{"compound": "4H-carborundum", "system": "P(Si)-Ti(Si) complex, 4H polytype, charge 0, spin 1/2, on the quasi-cubic site of Si and the quasi-cubic site of Si, about C1 symmetry, nucleus: Si with 4 C at 1.84 to 1.91 Å, 3.02 Å from the atom with the most spin", "method": "r2SCAN on HSE06 geometries", "N↑ − N↓ in the atom's Voronoi cell [electrons]": 0.009}